First-principles data

Calculations on tetragonal In7PdBa2 [P-4m2] with DFT-PBEsol yield a formation energy from the elements of -0.43 eV atom⁻¹.
With rVV10, we obtain for tetragonal AgPt4Sr2Sb3 [P-4m2] a calculated energy band gap of 0.00 eV.
With HISS, we obtain for Y6NiGe2 [P-62m] (+2% biaxial strain in the (10-10) plane, other dimensions held) a calculated energy band gap of 0.00 eV.
With DFT-HSE06, we obtain for tetragonal Zr2Si [I4/mcm] (+1.2% axial strain in the [110] direction) a mean density of states in a window of roughly ±0.2 eV centred on E_F of 0.262 states/eV per atom.